Computed values

Crystal & Space group & Case & Functional & Average outward movement of the atoms coordinating the defect site [Å] & Largest displacement of a host atom [Å] \\
\hline
trigonal AlAsGaP & P3m1 & neutral Al_P, 36-site supercell & r2SCAN & 0.135 & 0.161 \\